Computed values

| Crystal | Space group | Method | D(E_F) with spin-orbit interaction [per eV per atom] |
|---|---|---|---|
| Y₂RuPt₃Ga₄ | P4̄m2, tetragonal | r2SCAN | 0.41 |
| Ba₆Bi₆O₁₇ | Immm, orthorhombic | r2SCAN | 0.10 |